DFT results

[PET-MAD-S 1.6 (machine-learned potential)] Y2Pt6B (#225), constrained to the Sc2Pt6B lattice: VRH shear modulus G = 25.31 GPa, E_Hill = 73.32 GPa, elastic stiffness c11 = 331.4 GPa, elastic stiffness c12 = 188.7 GPa, elastic stiffness c44 = 10.43 GPa, Hill-averaged Poisson ratio = 0.448
[LDA] InGa3NSb3 (P3m1): DOS within ~0.2 eV of EF = 0.256 states/eV per atom
[HSE06@PBE] Ba2LaTaO6 (#148), external pressure of 6 GPa: calculated minimum direct band gap = 5.702 eV
[PBEsol] B3 MgTe: elastic stiffness c44 = 16.42 GPa, Hill-averaged Poisson ratio = 0.356, vL (polycrystal) = 3.708 km/s, shear sound speed (polycrystalline) = 1.751 km/s, ΘD (elastic) = 182.3 K